{"formula": "ZnCdSb2", "sg": "No. 14", "xc": "AMSET without the carriers' screening of phonons (r²SCAN's bands fitted to HSE06's, with spin-orbit coupling)", "μh (AMSET, 600 K) [cm²/Vs]": 168, "AMSET-calculated p-type power factor maximized over carrier concentration at 600 K [μW/(cm K²)]": 30.5, "thermoelectric power from AMSET for 10¹⁹ holes/cm³ at 600 K [μV K⁻¹]": 290, "ZT_max (p-type, T = 600 K, κph assumed)": 0.99, "AMSET hole mobility along the second-best axis at 600 K [cm²/Vs]": 185, "polar optical phonon scattering rate of holes in the pure crystal at 600 K [per ps]": 35.3}
{"formula": "(331) AgZr3 surface", "sg": "No. 221", "xc": "r²SCAN+rVV10", "surface energy per unit area [J m-2]": 1.93}
{"formula": "Pt3Ge2", "sg": "No. 164", "xc": "PBEsol", "mass per unit volume [g/cc]": 14.45, "formation energy with respect to competing phases [meV/atom]": 121, "density of states at the Fermi level [per eV per atom]": 0.39}
{"formula": "(100) GaLi2Na surface", "sg": "No. 225", "xc": "r2SCAN", "surface energy per unit area [J m-2]": 0.55}
{"formula": "YSrLiH4F2", "sg": "No. 107", "xc": "G0W0 from r²SCAN", "G₀W₀ onset energy for fast impact ionization by hot electrons [eV]": 8.8, "theoretical G0W0 band gap used for the impact ionization rates [eV]": 3.57, "onset energy of fast impact ionization for holes (G0W0) [eV]": 16.4, "one-shot GW lifetime of electrons 15 eV above the bottom of the conduction band [fs]": 1.04}
{"formula": "(01-11) InTbF4 surface", "sg": "No. 156", "xc": "r2SCAN", "surface energy per unit area [J m-2]": 0.32}
{"formula": "Ga6LiSi", "sg": "No. 74", "xc": "r²SCAN+rVV10", "mass per unit volume [g/cc]": 4.50, "formation energy with respect to competing phases [meV/atom]": 37, "cohesive energy [eV per atom]": 3.17}
{"formula": "rhombohedral KNbO3", "sg": "R3m", "xc": "r2SCAN", "r2SCAN-calculated ε_inf": 4.87, "observed": "KNbO3 (Amm2): electronic permittivity = 4.5 (single crystal, at 1060 nm, square of refractive index at 1.06 um)"}
{"formula": "Co2CaO4", "sg": "No. 10", "xc": "r2SCAN", "mass per unit volume [g/cc]": 4.98, "formation energy with respect to competing phases [meV/atom]": 74, "cohesive energy [eV per atom]": 5.14}
{"formula": "BaS2", "sg": "C2/c", "xc": "r2SCAN", "compression modulus [GPa]": 38}
{"formula": "As2Te3", "sg": "No. 194", "case": "NSP calculation", "xc": "rev-vdW-DF2", "mass per unit volume [g/cc]": 6.26, "density of states at the Fermi level [per eV per atom]": 0.001, "observed": "As2Te3 (C2/m): density = 6 g/cm³ (300 K)"}
{"formula": "Be3V2O8", "sg": "R3", "xc": "r2SCAN", "theoretical energy band gap [eV]": 3.56}
{"formula": "Mn3LiGe2Te6", "sg": "No. 166", "case": "double counting: fixed, bands: r2scan, kelvin: 600", "xc": "r²SCAN+DMFT at 600 K with a fixed double counting", "change in resistivity ρ on lowering the assumed scattering rate from Γ to Γ/10 [%]": 10, "paramagnetic-state power factor at 600 K from dynamical mean-field theory [μW/(cm K²)]": 4.4, "electronic thermal conductivity κe in the paramagnetic state at 600 K from DMFT [W/(m·K)]": 3.3}
{"formula": "wurtzite AlN", "case": "temperature: 300, grain: 20", "xc": "r2SCAN", "phonon thermal conductivity κph in the direction where it is highest, from the Boltzmann equation with r2SCAN at room temperature [W/(m·K)]": 349.21, "isotropic average of the lattice thermal conductivity tensor at room temperature without isotopic disorder (phonon Boltzmann equation, r2SCAN meta-GGA) [W/(m·K)]": 336.96, "τ_4ph⁻¹/τ_tot⁻¹ for heat-carrying modes (r2SCAN-BTE, T = 300 K) [%]": 2.1, "thermal-conductivity-weighted median phonon mean free path at room temperature from r2SCAN BTE calculations [nm]": 273.3, "lattice thermal conductivity along the a axis at room temperature from the Boltzmann transport equation with r2SCAN [W/(m·K)]": 349.21, "component of the lattice thermal conductivity tensor along b at room temperature (DFT-r2SCAN, BTE) [W/(m·K)]": 349.21, "observed": "thermal conductivity = 2.85 W/(cm K) (2H)"}
{"formula": "CrMg2H6", "sg": "No. 15", "xc": "r2SCAN", "heat of formation [eV per atom]": -0.15}
{"formula": "CrMnF6", "sg": "No. 2", "case": "temperature: 300", "xc": "Boltzmann equation in PET-OMat, on a structure that the potential relaxed and DFT didn't", "MLIP-BTE fraction of phonon thermal conductivity arising from intermode tunneling at room temperature [%]": 8.01, "relative contribution of four-phonon processes to the scattering of heat-carrying modes at room temperature, from the Boltzmann transport equation with a machine-learned potential [%]": 8.3, "phonon MFP at 50% of cumulative κL at room temperature from the Boltzmann transport equation with an MLIP [nm]": 13.2, "a-axis lattice thermal conductivity at room temperature (BTE, machine-learned potential) [W/(m·K)]": 6.02, "lattice contribution to the thermal conductivity along b at room temperature (Boltzmann transport, ML interatomic potential) [W/(m·K)]": 6.71, "MLIP-based BTE lattice thermal conductivity along c at room temperature [W/(m·K)]": 5.37}